When monoclinic CeYCl3 (space group C2/m) is calculated with HSE06 hybrid DFT, the theoretical direct band gap is 1.16 eV.

When monoclinic ZnSeF (space group C2) is calculated with HSE06 hybrid DFT, the theoretical direct band gap is 2.76 eV and the theoretical fundamental gap including spin–orbit effects is 2.47 eV.

When EuP5O14 (space group P21/c) is calculated with r2SCAN meta-GGA, the theoretical direct band gap is 0.64 eV.

We ran HSE06 hybrid DFT on FeF6 (space group C2/c) and found that its theoretical direct band gap is 2.97 eV.

We ran HSE06 hybrid DFT on orthorhombic Sr2CdAsP (space group Cmc21) and found that its theoretical direct band gap is 1.48 eV and its theoretical fundamental gap including spin–orbit effects is 1.46 eV.

We ran HSE06 hybrid DFT on rhombohedral Sn3PS4Cl3 (space group R3) and found that its theoretical direct band gap is 3.42 eV, its theoretical fundamental gap including spin–orbit effects is 3.03 eV and its theoretical lowest direct bandgap including spin-orbit interaction is 3.31 eV.

When C2H12O4S (space group P21/c) is calculated with HSE06 hybrid DFT, the theoretical direct band gap is 6.45 eV and the theoretical fundamental gap including spin–orbit effects is 6.38 eV.

When orthorhombic CsTbBeSe3 (space group Cmcm) is calculated with HSE06 hybrid DFT (remark: 4f levels left out), the theoretical direct band gap is 2.96 eV.